Simulation summary

WAs2 (Pa-3) was studied in PET-MAD-S 1.6 (machine-learned potential), where its lowest Γ-point phonon frequency excluding acoustic modes (imaginary reported as negative) equals -124.4 cm-1.
Within PET-MAD-S 1.6 (machine-learned potential), Al3Ru4Ta (Cmmm) is found to have a lowest Γ-point phonon frequency excluding acoustic modes (imaginary reported as negative) of 118.5 cm-1.
Within PBEsol, ZrSrTeO6 (P312) is found to have a lowest Γ-point phonon frequency excluding acoustic modes (imaginary reported as negative) of 85.22 cm-1, an ε∞ (isotropic average) of 3.705, a long-wavelength index of refraction (isotropic average) of 1.925 and a signed birefringence (nε − nω) of -0.267.
SnPd4Sb (P4mm) was studied in PBEsol, where its lowest Γ-point phonon frequency excluding acoustic modes (imaginary reported as negative) equals 53.03 cm-1.